Q: What does r2SCAN give for the (112) surface of ThAgSn2 (No. 139)?
A: The surface energy per unit area is 1.03 J m-2.

Q: What does HSE06 give for Ba2TaN3 (C2/c)?
A: The theoretical direct band gap is 3.01 eV.

Task: estimate the derived from AMSET without the carriers' screening of phonons (r2SCAN's bands fitted to HSE06's, with spin-orbit coupling), and from the phonons' Boltzmann equation (r2SCAN) result for MgHgSi2P4 (No. 82).
Answer: peak p-type ZT at 900 K with the lattice thermal conductivity scaled from 300 K 0.958

Q: What does r2SCANh give for Ag2Ta4O11 (No. 167) (remark: without LO-TO splitting)?
A: The highest-frequency Γ mode without LO–TO splitting is 896 cm-1.

Task: estimate the r2SCAN+rVV10 result for ZrTi3As2 (I4mm).
Answer: modulus of elasticity in shear 73 GPa and Young's modulus (Y) 189 GPa

Q: What does r2SCAN give for the (001) surface of CuIn3P2S2 (No. 115) (remark: may be polar)?
A: The surface energy per unit area is 0.93 J m-2.

Task: estimate the Boltzmann equation in the hybrid HSE06 result for chalcopyrite ZnSiAs2 (I-42d) (temperature: 300).
Answer: average lattice thermal conductivity at 300 K from the Boltzmann transport equation (HSE06) 21.06 W/m-K, smallest eigenvalue of κ_lat (HSE06, phonon BTE, T = 300 K) 20.70 W/m-K, κph anisotropy ratio (max/min, 300 K, HSE06-BTE) 1.03, mean relative phonon linewidth at 300 K (BTE, HSE06) 0.48 % and fractional contribution of the wave-like channel to κph at T = 300 K (BTE, HSE06 force constants) 0.76 %
In the lab, it shows a thermal conductivity of 14 W/(m K) (298 K).

Q: What does Meep, on r2SCAN with the gap of HSE06 give for Ca2HfO4 (No. 55)?
A: The WGP ER (λ = 193 nm) is 3.2 dB and the TM transmittance of the wire-grid polarizer at 193 nm is 78 %.

Task: estimate the r2SCAN result for ErRhIn (No. 189).
Answer: modulus of elasticity in shear 32 GPa and Young's modulus (Y) 88 GPa

Q: What does r2SCAN give for MoGeSi (No. 129)?
A: The phonon-limited electrical resistivity at 300 K in the lowest-resistivity direction is 16.10 uOhm cm, the maximum-to-minimum directional resistivity ratio is 1.41, the electrical resistivity due to phonon scattering at 77 K, calculated with Ziman's formula and the r2SCAN functional is 1.67 uOhm cm, the phonon-limited (1/ρ)(dρ/dT) at T = 300 K from r2SCAN is 0.412 % per K, the τ_Drude (300 K, r2SCAN) is 50.9 fs and the plasma energy ħω_p (r2SCAN) is 2.19 eV.

Task: estimate the isotropic Eliashberg theory in r2SCAN result for Y5Se4S (No. 166).
Answer: r2SCAN superconducting transition temperature from isotropic Eliashberg theory 5.3 K

Q: What does r2SCAN give for the (110) surface of YZrFe4 (F-43m)?
A: The surface energy per unit area is 1.98 J m-2.

Task: estimate the r2SCAN result for MgGeN2 (No. 122).
Answer: lattice thermal conductivity along the most conductive direction at 300 K (BTE, r2SCAN) 70.88 W/m-K

Task: estimate the r2SCAN result for Ti2Co (No. 227).
Answer: maximum local moment m_max 0.83 μB, volume magnetization μ0M 0.00 T, spin polarization ratio at the Fermi energy (absolute value) 0.00 % and E(lowest non-FM order) − E(FM) -14 meV per magnetic atom

Task: estimate the Boltzmann equation in r2SCAN result for Sr6HfO8 (No. 225).
Answer: ratio of coherence conductivity κc to total lattice thermal conductivity κL at 300 K (BTE with the r2SCAN functional) 6.78 %, max/min LTC anisotropy at 300 K (DFT-r2SCAN + BTE) 1.00, smallest principal value of the lattice thermal conductivity tensor at 300 K calculated with the r²SCAN functional 4.83 W/m-K, mean fractional phonon linewidth at T = 300 K from r²SCAN Boltzmann transport calculations 2.75 % and orientation-averaged phonon thermal conductivity at 300 K from r²SCAN Boltzmann transport calculations 4.83 W/m-K

Q: What does r2SCAN give for Fe4Al3Si (No. 123)?
A: The width of the spectral range with hyperbolic behavior is 0.00 eV, the C* is 3, the L* value is 74, the CIE a* is 1, the b* is 2 and the lowest principal plasma energy is 1.80 eV.

Task: estimate the Boltzmann equation in r2SCAN result for Ge3SiO8 (No. 154).
Answer: ratio of coherence conductivity κc to total lattice thermal conductivity κL at 300 K (BTE with the r2SCAN functional) 10.00 %, max/min LTC anisotropy at 300 K (DFT-r2SCAN + BTE) 2.40, lowest principal lattice thermal conductivity at 300 K from the phonon Boltzmann equation with r2SCAN force constants 3.62 W/m-K, r2SCAN average phonon linewidth-to-frequency ratio at 300 K 1.6 % and orientation-averaged phonon thermal conductivity at 300 K from r²SCAN Boltzmann transport calculations 5.31 W/m-K

Q: What does r2SCAN with the gap of HSE06, with independent particles give for chalcopyrite CaGeN2?
A: The maximum principal long-wavelength index of refraction is 2.24 and the effective single-oscillator energy is 8.2 eV.

Task: estimate the HSE06 result for Hf3SiO8 (No. 215).
Answer: average volume per atom 10.4 Å^3/atom

Q: What does r2SCAN give for the (113) surface of Mn6RhPt (P4/mmm)?
A: The workfunction is 4.38 eV.

Task: estimate the r2SCAN+rVV10, at 0 K, by one route result for ScGaO3 (No. 185).
Answer: Psp 8.6 μC/cm²

Q: What does r2SCAN+rVV10 give for the (001) surface of AgHg2AlSe4 (I-42m)?
A: The surface energy per unit area is 0.25 J m-2.

Task: estimate the AMSET without the carriers' screening of phonons (r2SCAN's bands fitted to HSE06's, with spin-orbit coupling) result for Cd2ZnSe3 (No. 36) (temperature: 900, bands: hse06, carriers: electrons, doping: 19).
Answer: μe (AMSET, 900 K) 95 cm²/Vs, AMSET electron mobility along the second-best axis at 900 K 97 cm²/Vs, polar optical phonon (POP) fraction of intrinsic electron scattering at 900 K 95 %, intrinsic electron–polar-phonon scattering rate at 900 K 120.5 per ps, electron mobility at n = 10¹⁹ cm⁻³ and 900 K (AMSET) 78 cm²/Vs and electron conductivity σn at 900 K (10¹⁹ electrons/cm³, AMSET) 125 S/cm

Q: What does the Bethe-Salpeter equation for an X-ray absorption spectrum (on r2SCAN's bands) give for AgAsS (Pnma)?
A: The BSE absorption cross-section at the first S K-edge peak is 0.27 Mb.

Q: What does r2SCAN+U give for MgCrSi4O10 (No. 130) (remark: the magnetic order is undecided)?
A: The net magnetization is 0.00 μ_B/atom.

Q: What does r2SCAN+DMFT at 600 K with a fixed double counting, paramagnetic, with an assumed rate for phonons give for MnSn (P6/mmm) (double counting: fixed, bands: r2scan, kelvin: 600)?
A: The DMFT resistivity at 600 K is 231 uOhm cm.

Task: estimate the r2SCAN result for Mg6VO8 (No. 225).
Answer: modulus of elasticity in shear 107 GPa and Young's modulus (Y) 260 GPa

Q: What does PBEsol give for BaAuSb (No. 194)?
A: The mass density is 8.41 g/cm3, the E_hull (compound itself excluded from the hull) is -112 meV per atom and the N(EF) is 0.07 per eV per atom.

Task: estimate the r2SCAN+rVV10 result for the (10-11) surface of TbAl2Ge2 (No. 164).
Answer: workfunction 3.53 eV

Q: What does HSE06 give for Sr6GaN5 (No. 193)?
A: The lattice contribution to the thermal conductivity at 300 K, maximum over all directions (Boltzmann transport, HSE06) is 4.23 W/m-K.

Task: estimate the r2SCAN, from the optical spectrum result for Ho4Cd (No. 139).
Answer: plasma frequency ωp of the free electrons 3.42 eV

Q: What does r2SCAN give for WO3 (P21/c)?
A: The lattice thermal conductivity along the most conductive direction at 300 K (BTE, r2SCAN) is 11.19 W/m-K.